Computed values

## Sc5AsSe4 [Immm], (011) surface, ending in Se over Sc, Se, Sc, Se, Sc and Se
r2SCAN meta-GGA results
workfunction: 3.7 eV

## orthorhombic VAs [Cmcm, orthorhombic]
r2SCAN meta-GGA results
ΔHf: -0.7 eV per atom